According to PBEsol on r2SCAN geometries, tungsten impurity atoms dissolved in Al3 Ni2 (P-3m1) (chemical potentials bounded by the elemental phases or spontaneous vacancy formation, competing compounds not considered) (remark: the same calculation in r2SCAN missed its lab check; this route is in doubt) has an activation energy for Ni-vacancy-mediated diffusion at equilibrium under Ni-rich conditions, referenced to the most stable site of 5.96 eV and an equilibrium E_a for Ni-vacancy-assisted diffusion from the ground-state site, Al-rich of 2.07 eV. At the optB86b-vdW on r2SCAN geometries level, iron impurity atoms dissolved in Ni3 Si1 (Pm-3m) (chemical potentials bounded by the elemental phases or spontaneous vacancy formation, competing compounds not considered) (remark: the same calculation in r2SCAN missed its lab check; this route is in doubt) shows an activation energy for Ni-vacancy-mediated diffusion at equilibrium under Ni-rich conditions, referenced to the most stable site of 3.02 eV and an equilibrium E_a for Ni-vacancy-assisted diffusion from the ground-state site, Si-rich of 1.93 eV. At the RPBE on r2SCAN geometries level, lithium impurity atoms dissolved in Ni2 Si1 (Pnma) (chemical potentials bounded by the elemental phases or spontaneous vacancy formation, competing compounds not considered) (remark: the same calculation in r2SCAN missed its lab check) shows an activation energy for Ni-vacancy-mediated diffusion at equilibrium under Ni-rich conditions, referenced to the most stable site of 3.34 eV and an equilibrium E_a for Ni-vacancy-assisted diffusion from the ground-state site, Si-rich of 1.47 eV.